Calculated properties

PBEsol gives MgLaPd<sub>2</sub>Ga (I-4m2, tetragonal) a D(E) averaged from about 0.2 eV below to about 0.2 eV above E<sub>F</sub> of 0.566 states/eV per atom, a G<sub>Hill</sub> of 19.43 GPa, a VRH Young's modulus of 54.41 GPa, an elastic stiffness constant C<sub>11</sub> of 111.0 GPa, an elastic stiffness constant C<sub>12</sub> of 74.95 GPa and an elastic stiffness constant C<sub>13</sub> of 82.26 GPa.
DD-r2SCANH gives yttrium(III) oxide (Pbcn, orthorhombic) (pressurized to 10 GPa) a computed min. direct gap of 7.209 eV. Experimentally, Y2O3 (Ia-3) at ambient pressure has a band gap of 5.6 eV (approximate).
PBEsol gives BaPt<sub>2</sub>As<sub>2</sub> (I4/mmm, tetragonal) a mean atomic volume of 20.9 Å³/atom.
optB86b-vdW gives Mg<sub>3</sub>Sc<sub>6</sub>Hf<sub>2</sub>Ti (Cmmm, orthorhombic) a mean atomic volume of 22.4 Å³/atom.